Within harmonic transition-state theory on rev-vdW-DF2, MoO2F2* → MoO2F* + F* on Mo(110) precovered with 10.7 F/nm² (cell cross-section 1.12 nm^2) (remark: this method missed its lab check on clean surfaces' barriers; the layer has a lower arrangement that the search missed; the saddle has no imaginary mode on a rigid slab; the layer rearranges into a higher form than its reference, and a lower one may exist; an earlier saddle may be higher; may be too fast, as any rise to the separated fragments isn't counted) is found to have a log10 of the reaction probability per collision from the gas (300 °C, if the layer doesn't block it) of 0.0. Within harmonic transition-state theory on RPBE//rev-vdW-DF2, the elementary step HCOOH* → COOH* + H* on EtCp-covered Ir(111) (1.9 EtCp nm⁻²) (cell cross-section 1.61 nm^2) (remark: any barrier to entering the layer is left out) is found to have a log10 of the reaction probability per collision from the gas (300 °C, if the layer doesn't block it) of -12.8. the reaction Ru(cymene)(tmm)* → Ru(cyclo[C(C(CH3)2)CHCHC(CH3)CHCH])(tmm)* + H* on Ru(0001) precovered with 5.0 O per nm² (1.59 nm² cell, cymene: p-cymene, tmm: trimethylenemethane) was studied in harmonic transition-state theory on rev-vdW-DF2 (remark: this method missed its lab check on clean surfaces' barriers; any barrier to entering the layer is left out; may be too fast, as any rise to the separated fragments isn't counted), where its log10 of the reaction probability per collision from the gas (300 °C, if the layer doesn't block it) equals 0.0. Within harmonic transition-state theory on optB88-vdW//rev-vdW-DF2, the reaction Rh(C2H4)2(Cp)* → Rh(cyclo[CCHCHCHCH])(C2H4)2* + H* on Rh(211) precovered with 11.2 H per nm² (cell cross-section 1.78 nm^2) (remark: the same calculation in rev-vdW-DF2 missed its lab check on clean surfaces' barriers; may be too fast, as any rise to the separated fragments isn't counted) is found to have a log10 of the reaction probability per collision from the gas (300 °C, if the layer doesn't block it) of 0.0. Within harmonic transition-state theory on optB88-vdW//rev-vdW-DF2, the reaction Ni(CH2CHCH2)2* → Ni(CH2CHCH2)* + CH2CHCH2* on Ni/Si-terminated NiSi(111) precovered with 5.2 I per nm² (cell cross-section 1.16 nm^2) (remark: the same calculation in rev-vdW-DF2 missed its lab check on clean surfaces' barriers; the saddle has no imaginary mode on a rigid slab; the surface itself rearranges; may be too fast, as any rise to the separated fragments isn't counted) is found to have a log10 of the reaction probability per collision from the gas (300 °C, if the layer doesn't block it) of -1.8. the reaction SiH3CH3* → SiH2CH3* + H* on Si-terminated tetragonal MoSi2(112) precovered with 16.9 F per nm² (1.24 nm² cell) was studied in harmonic transition-state theory on optB88-vdW//rev-vdW-DF2 (remark: the same calculation in rev-vdW-DF2 missed its lab check on clean surfaces' barriers; the layer has a lower arrangement that the search missed; the surface itself rearranges; the layer rearranges into a higher form than its reference, and a lower one may exist; may include a further rebuilding of the surface; only an estimate, as no saddle converged), where its log10 of the reaction probability per collision from the gas (300 °C, if the layer doesn't block it) equals -13.4. Within harmonic transition-state theory on r2SCAN+rVV10//rev-vdW-DF2, SiH2Cl2* → SiH2Cl* + Cl* on Nb-precovered, Si-terminated NbSi2(10-12) (16.9 Nb/nm²) (cell cross-section 1.53 nm^2) (remark: the same calculation in rev-vdW-DF2 missed its lab check on clean surfaces' barriers; the layer has a lower arrangement that the search missed; the surface itself rearranges; the layer is metastable; further bonds break past the saddle) is found to have a log10 of the reaction probability per collision from the gas (300 °C) of 0.0. the reaction Ti(N(CH3)2)3(Cp)* → Ti(CH3NCH2)(N(CH3)2)2(Cp)* + H* on Si-terminated C54-TiSi2(111) precovered with 2.8 (Cp) per nm² (cell cross-section 1.82 nm^2) was studied in harmonic transition-state theory on RPBE//rev-vdW-DF2 (remark: may be too fast, as any rise to the separated fragments isn't counted), where its log10 of the reaction probability per collision from the gas (300 °C, if the layer doesn't block it) equals -25.5. the reaction Al(CH3)2Cl* → Al(CH3)2* + Cl* on Al-terminated RuAl(100) precovered with 5.6 Cl per nm² (1.07 nm² cell) was studied in harmonic transition-state theory on r2SCAN+rVV10//rev-vdW-DF2 (remark: the same calculation in rev-vdW-DF2 missed its lab check on clean surfaces' barriers; the search may have missed a lower arrangement of the layer; any barrier to entering the layer is left out; only an estimate, as no saddle converged; may be too fast, as any rise to the separated fragments isn't counted), where its log10 of the reaction probability per collision from the gas (300 °C, if the layer doesn't block it) equals -0.6. Within harmonic transition-state theory on r2SCAN+rVV10//rev-vdW-DF2, the reaction HCl* → Cl* + H* on Si-terminated MnP-type RhSi(011) (axes b < a < c) precovered with 8.8 Cl per nm² (cell cross-section 1.58 nm^2) (remark: the same calculation in rev-vdW-DF2 missed its lab check on clean surfaces' barriers; the saddle has no imaginary mode on a rigid slab; any barrier to entering the layer is left out) is found to have a log10 of the reaction probability per collision from the gas (300 °C, if the layer doesn't block it) of -5.0. Within harmonic transition-state theory on r2SCAN+rVV10//rev-vdW-DF2, the Al(CH3)3* → Al(CH3)2* + CH3* step on Al-terminated Al3Ti(110) already holding 3.6 CH3CH(CH3)O* per nm² (cell cross-section 1.4 nm^2) (remark: the same calculation in rev-vdW-DF2 missed its lab check on clean surfaces' barriers; the saddle has no imaginary mode on a rigid slab; the layer rearranges into a higher form than its reference, and a lower one may exist) is found to have a log10 of the reaction probability per collision from the gas (300 °C, if the layer doesn't block it) of -7.8. Within harmonic transition-state theory on r2SCAN+rVV10//rev-vdW-DF2, the elementary step SiCl4* → SiCl3* + Cl* on the Cl-precovered (9.0 per nm²) Si-terminated CoSi2(111) surface (cell cross-section 1.12 nm^2) (remark: the same calculation in rev-vdW-DF2 missed its lab check on clean surfaces' barriers; the barrier may be too high, as the path starts above the reactants' lowest state; the saddle has no imaginary mode on a rigid slab; the surface itself rearranges; the layer rearranges into a higher form than its reference, and a lower one may exist; may include a further rebuilding of the surface; the saddle is mainly another motion than the bond's breaking; may be too fast, as any rise to the separated fragments isn't counted) is found to have a log10 of the reaction probability per collision from the gas (300 °C, if the layer doesn't block it) of -36.4.